Calculated properties

r2SCAN meta-GGA run on Ni2Si [Pnma], Os migration by the vacancy mechanism, on Ni's site, paired with a vacancy of Ni, axes b < a < c (remark: not checked against measurements; activation energies built on it missed their lab check) finished: diffusion barrier along [010] = 1.75 eV, upper limit of the migration energy within the (100) plane = 2.57 eV, upper bound on the barrier to 3D long-range migration, Em = 2.91 eV, E_saddle,max (solute hops) − E_min (solute–vacancy pair) = 1.75 eV
DFT (PBEsol) run on diffusion of the Mo vacancy along the coincidence interface of tetragonal MoSi2(110) with Ti(0001), matched at 4:9 surface cells, rotated by 0.1°, Ti strained by 2.8% and 2.5% (remark: the same calculation in r2SCAN missed its lab check; an idealized interface; metastable, as the host can rebuild around the defect) finished: diffusion barrier along [-111] = 3.47 eV, Em in the plane, perpendicular to [-111] = 3.47 eV, lowest-direction migration energy relative to bulk = -2.15 eV, migration barrier in the easiest direction minus the bulk's, plus the segregation energy = -4.47 eV
HSE06 hybrid DFT run on bromellite (BeO), ruthenium hopping between interstitial positions, path: the lowest for long-range travel within one plane, charge +1 (remark: not checked against measurements) finished: diffusion barrier = 1.26 eV
RPBE on r2SCAN geometries run on cubic AuAl2 [Fm-3m], bismuth diffusing by the vacancy mechanism, on Al's site, paired with a vacancy of Al (remark: not checked against measurements; an upper bound; activation energies built on it missed their lab check) finished: migration barrier in all three dimensions = 0.91 eV, E_saddle,max (solute hops) − E_min (solute–vacancy pair) = 0.69 eV
PBEsol on r2SCAN geometries run on hexagonal HfB2 [P6/mmm], rhenium hopping between interstitial positions (remark: not checked against measurements) finished: migration barrier within the (001) plane = 2.80 eV, migration barrier in all three dimensions = 3.07 eV, energy of the true interstitial relative to the lowest-energy configuration, in which it occupies a host site = 2.12 eV, Em for the direct interstitial mechanism, solute never residing on a host site = 0.68 eV
RPBE on r2SCAN geometries run on cubic Mo [Im-3m], antimony diffusing by the vacancy mechanism, on Mo's site, paired with a vacancy of Mo (remark: not checked against measurements) finished: migration barrier in all three dimensions = 1.68 eV, E_saddle,max (solute hops) − E_min (solute–vacancy pair) = 0.50 eV, vacancy–solute binding energy, positive for attraction = 0.66 eV
DFT (PBEsol) run on diffusion of the interstitial F along the Σ5 (310)[001] symmetric tilt grain boundary in L12 Al3Sc (remark: not checked against measurements; may depend on the cell's width) finished: diffusion barrier along [001] = 0.69 eV, lowest-direction migration energy relative to bulk = 0.18 eV, migration barrier in the easiest direction minus the bulk's, plus the segregation energy = -1.09 eV
RPBE on r2SCAN geometries run on Ti3SiC2 [P63/mmc], Rh migration by the vacancy mechanism, on Si's site, paired with a vacancy of Si (remark: not checked against measurements; a lower path may be missing; activation energies built on it missed their lab check) finished: migration barrier within the (001) plane = 0.75 eV, E_saddle,max (solute hops) − E_min (solute–vacancy pair) = 0.30 eV
PBEsol on r2SCAN geometries run on orthorhombic TiSi [Pnma], lithium diffusing by the vacancy mechanism, on Si's site, paired with a vacancy of Si, axes b < c < a (remark: not checked against measurements; activation energies built on it missed their lab check) finished: diffusion barrier along [010] = 2.38 eV, upper limit of the migration energy within the (001) plane = 2.85 eV, upper bound on the barrier to 3D long-range migration, Em = 2.97 eV, E_saddle,max (solute hops) − E_min (solute–vacancy pair) = 2.38 eV
optB86b-vdW on r2SCAN geometries run on cubic RuTi [Pm-3m], cadmium diffusing by the vacancy mechanism, on Ru's site, paired with a vacancy of Ru (remark: not checked against measurements; an upper bound; activation energies built on it missed their lab check) finished: migration barrier in all three dimensions = 3.89 eV, E_saddle,max (solute hops) − E_min (solute–vacancy pair) = 1.51 eV
DFT (PBEsol) run on diffusion of the pair of substitutional Si and a vacancy on Hf sites in bulk monoclinic HfO2, charge -4 (remark: the same calculation in r2SCAN missed its lab check; no finite-size charge correction) finished: migration barrier Em = 3.97 eV
RPBE on r2SCAN geometries run on cubic RuAl [Pm-3m], hafnium diffusing by the vacancy mechanism, on Al's site, paired with a vacancy of Al (remark: not checked against measurements; a structure wasn't relaxed in its final electronic state; activation energies built on it missed their lab check) finished: migration barrier in all three dimensions = 3.15 eV, E_saddle,max (solute hops) − E_min (solute–vacancy pair) = 3.15 eV
optB86b-vdW on r2SCAN geometries run on cubic HfC [Fm-3m], ruthenium diffusing by the vacancy mechanism, on C's site, paired with a vacancy of C (remark: not checked against measurements; activation energies built on it missed their lab check) finished: migration barrier in all three dimensions = 2.70 eV, E_saddle,max (solute hops) − E_min (solute–vacancy pair) = 0.47 eV
r2SCAN meta-GGA run on hexagonal TiB2 [P6/mmm], cadmium hopping between interstitial positions (remark: not checked against measurements) finished: migration barrier within the (001) plane = 2.59 eV, migration barrier in all three dimensions = 3.13 eV, energy of the true interstitial relative to the lowest-energy configuration, in which it occupies a host site = 2.35 eV, Em for the direct interstitial mechanism, solute never residing on a host site = 0.24 eV
r2SCAN meta-GGA run on cubic Y2O3 [Ia-3], migration of the F_O–V_O pair, path: the lowest for long-range travel, charge +3 (remark: the pair may not be bound; not checked against measurements) finished: diffusion barrier = 1.12 eV
RPBE on r2SCAN geometries run on WSi2 [I4/mmm], Hf migration by the vacancy mechanism, on W's site, paired with a vacancy of W (remark: not checked against measurements; an upper bound; activation energies built on it missed their lab check) finished: migration barrier within the (001) plane = 6.43 eV, upper bound on the barrier to 3D long-range migration, Em = 9.06 eV, E_saddle,max (solute hops) − E_min (solute–vacancy pair) = 4.72 eV
r2SCAN meta-GGA run on sinoite (Si2N2O), chromium hopping between interstitial positions, path: the lowest for long-range travel along one line, charge +1 (remark: not checked against measurements) finished: diffusion barrier = 0.33 eV, migration volume ΔVm = ∂Em/∂P = 6.1 Å^3
RPBE run on Si vacancy on the Si-terminated (101) surface of ThSi2-type LaSi2, top atoms shifted to the lowest form found in the cut's own cell (remark: the same calculation in r2SCAN missed its lab check on pure metals' adatoms; this form of the face wouldn't be stable in equilibrium) finished: diffusion barrier Em along [010] = 0.67 eV
optB86b-vdW on r2SCAN geometries run on orthorhombic IrSi [Pnma], antimony hopping between interstitial positions, axes b < a < c (remark: not checked against measurements) finished: diffusion barrier along [010] = 2.61 eV, migration barrier in all three dimensions = 2.81 eV, transition-state solution energy of Sb, highest saddle, vs. elemental bulk Sb = 5.46 eV
optB86b-vdW on r2SCAN geometries run on tetragonal Ta4N5 [I4/m], lanthanum hopping between interstitial positions (remark: not checked against measurements; a lower path may be missing) finished: diffusion barrier along [001] = 5.19 eV, upper bound on the barrier to 3D long-range migration, Em = 5.19 eV, transition-state solution energy of La, highest saddle, vs. elemental bulk La = 7.57 eV
RPBE run on diffusion of the pair of substitutional Zn and a vacancy on Al sites along the coincidence interface of Al3Sc(111) with O-terminated α-quartz SiO2(0001), matched at 3:4 surface cells, rotated by 30°, SiO2 strained by 1.7% and 1.7% (remark: the same calculation in r2SCAN missed its lab check; an idealized interface; a lower structure may exist) finished: diffusion barrier along [10-1] = 2.49 eV, diffusion barrier along [-12-1] = 2.49 eV, lowest-direction migration energy relative to bulk = 1.56 eV, migration barrier in the easiest direction minus the bulk's, plus the segregation energy = -0.51 eV
r2SCAN meta-GGA run on hexagonal VN [P-6m2], rhodium hopping between interstitial positions (remark: not checked against measurements) finished: migration barrier in all three dimensions = 0.98 eV, transition-state solution energy of Rh, highest saddle, vs. elemental bulk Rh = 13.38 eV
RPBE run on tetragonal MoSi2 [I4/mmm], point defect Mo_i (remark: the same calculation in r2SCAN missed its lab check on diffusion in compounds; its lowest form is Mo on Si's site plus Si interstitial; a lower path may exist) finished: Em in the basal plane = 1.13 eV, energy of the saddle point for in-plane (basal) diffusion above the unreconstructed defect configuration = 0.02 eV, Em along c = 2.31 eV, transition-state energy for migration along the c axis, referenced to the unreconstructed defect = 1.19 eV
r2SCAN meta-GGA run on diffusion of the interstitial F in bulk MnP-type NiSi (remark: not checked against measurements; a path might leave an antisite behind; some host atoms leave their sites in the lowest form) finished: migration barrier Em = 0.68 eV